With PET-OMat-S+D3(BJ) (machine-learned potential), we obtain for Mg3CdTi4N8 (P1) (remark: doubtful: the cell and its end members may not have kept one structure) an alloy formation enthalpy from the Pna21 parent compounds CdTiN2 and MgTiN2 of 44.00 meV/atom.